[PBEsol] MgZnSn2P4O16 [C2/m]: energy of formation = -2.13 eV/atom
[PET-MAD-S 1.6 (machine-learned potential)] SnSb3 [R-3m]: energy of formation = 0.01 eV/atom
[HSE06] CrRu8 [I4/mmm]: energy of formation = 0.29 eV/atom
[HSE06] CuIn2SbSe2 [I-4m2]: energy of formation = -0.42 eV/atom
[r2SCAN] Pd6CoAl2 [Fmmm]: energy of formation = -0.53 eV/atom
[BLYP] Na2SiS3 [C2/m, No. 12] (remark: doubtful: it includes the strain energy of another functional's geometry): energy of formation = -1.02 eV/atom
[PBEsol] CsMg2Zn2As3 [Pmmm, No. 47]: energy of formation = -0.48 eV/atom
[rev-vdW-DF2] Nb3WSeTe7 [R3m, No. 160]: energy of formation = -0.37 eV/atom
[SevenNet-l3i5 (machine-learned potential)] CaCrIrGe2 [I-4m2, No. 119]: energy of formation = -0.43 eV/atom
[SevenNet-0 (machine-learned potential)] AgNi3Al4 [P4/mmm]: energy of formation = -0.50 eV/atom
[r2SCAN+D3(BJ)] Zr3S3Se2Te [P3m1, No. 156]: energy of formation = -1.62 eV/atom
[HSE06] PbRhO3 [P63/mmc, No. 194]: energy of formation = -0.66 eV/atom
[r2SCAN] NbRe2Se2Te4 [P3m1, No. 156] (remark: doubtful: it includes the strain energy of another functional's geometry): energy of formation = -0.22 eV/atom
[r2SCAN] TaNb2MoC4 [P1, No. 1], P1 ordering: energy of formation = -0.53 eV/atom
[LDA] Cd3Be2Se4Te [R3m] (remark: doubtful: it includes the strain energy of another functional's geometry): energy of formation = -0.44 eV/atom
[r2SCAN+rVV10] CaZn2As2 [P4/nmm, No. 129] (remark: doubtful: it includes the strain energy of another functional's geometry): energy of formation = -0.49 eV/atom
[PBEsol] InGa6P7 [R3m, No. 160]: energy of formation = -0.36 eV/atom
[r2SCAN] cubic PbHfO3 [Pm-3m] (remark: doubtful: two programs disagree under PBEsol): energy of formation = -2.83 eV/atom
[LDA] SbNbO4 [C2/c, No. 15] (remark: doubtful: it includes the strain energy of another functional's geometry): energy of formation = -2.42 eV/atom
[SCAN+rVV10] YTaN2 [P3m1], P3m1 order with 25% unlike pairs (remark: doubtful: it includes the strain energy of another functional's geometry): energy of formation = -1.49 eV/atom
[WC] La3HfN2 [I4/mmm] (remark: doubtful: it includes the strain energy of another functional's geometry): energy of formation = -1.11 eV/atom
[LDA] beta-SnS [Cmcm] (remark: doubtful: it includes the strain energy of another functional's geometry): energy of formation = -0.54 eV/atom; vs measured: SnS (Pnma): formation enthalpy = -100 kJ/mol (298 K)
[SevenNet-0 (machine-learned potential)] Ge2Cd2STe3 [P4/mmm, No. 123]: energy of formation = -0.24 eV/atom
[PET-MAD-S 1.6 (machine-learned potential)] ordered PbSe0.8Te0.2 [R3m, No. 160]: energy of formation = -0.47 eV/atom
[rev-vdW-DF2] Mo2TiSe6 [P-31m, No. 162]: energy of formation = -0.68 eV/atom
[HSE06] AlPS2Se2 [P1, No. 1]: energy of formation = -0.56 eV/atom
[mBEEF] Mn2Fe3Sn3 [Pmmm] (remark: doubtful: it includes the strain energy of another functional's geometry): energy of formation = 0.10 eV/atom
[r2SCAN+rVV10] Al4N2PSb [R3m, No. 160]: energy of formation = -0.67 eV/atom
[MACE-MPA-0 (machine-learned potential)] MoWRh2Co4 [Amm2]: energy of formation = -0.09 eV/atom
[LDA] Sc3CuAu [P2/m] (remark: doubtful: it includes the strain energy of another functional's geometry): energy of formation = -0.32 eV/atom
[LDA] Mg4Au3In [R-3m] (remark: doubtful: it includes the strain energy of another functional's geometry): energy of formation = -0.52 eV/atom
[r2SCAN] V3WSi2C6 [P3m1, No. 156], ordered, space group P3m1, 8% unlike pairs (remark: doubtful: it includes the strain energy of another functional's geometry): energy of formation = 0.05 eV/atom